{"compound": "Si(111), with one OH on each top Si atom", "system": "ordered monolayer of the aminosilane C16H37NSi (O-H* + R-SiMe2(NMe2) → O-SiMe2R* + HNMe2, R = dodecyl), Γ = 3.13 molecules nm⁻², 2/cell", "method": "rev-vdW-DF2", "remark": "includes a rearrangement of the surface", "gauche defect count of the molecular tails [per cell]": 0, "⟨N_bonds⟩ (molecule–surface) [per molecule]": 1, "average length of the bonds between the molecule's silicon and surface oxygen [Å]": 1.68}
{"compound": "alpha-germanium", "system": "Ga–N defect pair (Ga(Ge)–N(Ge)), at the measured lattice, charge -1, spin 1/2, about C3v symmetry, nucleus: Ge with 4 Ge at 2.45 to 2.47 Å, 6.36 Å from the atom with the most spin, mean of 6 alike", "method": "PBEsol on HSE06 geometries", "remark": "the cell is far too small for this state; sensitive to the k-mesh", "Voronoi spin population of the atom [electrons]": 0.011}